C40 chromium disilicide in P6₂22, No. 180
functional: MGGAC
calculated electronic band gap: 0.66 eV
observed: band gap 0.3 eV (approximate value)

2H-WSe2 in P63/mmc, +4.5% biaxial strain in the (0001) plane, other dimensions held
functional: r²SCAN+rVV10
calculated electronic band gap: 0.60 eV
observed: unstrained WSe2 (layer-type, P63/mmc): band gap 1.2 eV

HgB2C8P8 in P-3m1
functional: rVV10
calculated electronic band gap: 0.41 eV

Zr₄GeSn₃ in P4̄3m, No. 215
functional: DFT-HSE06
calculated electronic band gap: 0.22 eV

W₃MoSe₁₂ in R3̄, No. 148
functional: GAM
calculated electronic band gap: 0.00 eV

Cs2PbCl4Br2 in I4/mmm
functional: RS-DDH
calculated electronic band gap: 3.44 eV

HfSiC₂ in P3m1, No. 156, +1% strain applied along the [0001] axis
functional: DFT-PBEsol
calculated electronic band gap: 1.10 eV

Ag₂SiS₃ in Cc, No. 9, P = 4 GPa
functional: DFT-HSE06
calculated electronic band gap: 2.69 eV

L12 Ni₃Mn in Pm3̄m, No. 221, +1% strain applied along the [001] axis
functional: PBEsol+DMFT
calculated electronic band gap: 0.00 eV
observed: unstrained Ni3Mn (ordered fcc, Pm-3m): band gap 0 eV (metallic, no gap)

Ga₉NAs₈ in P31m, No. 157, +1.6% (101̄0) biaxial strain
functional: DFT-HSE06
calculated electronic band gap: 0.17 eV

ZnCuAgSiSe₄ in I4̄, No. 82, +0.5% (100) biaxial strain
functional: HSE12
calculated electronic band gap: 1.80 eV

CdMg₃Se₄ in P4̄3m, No. 215
functional: DFT-HSE06
calculated electronic band gap: 3.01 eV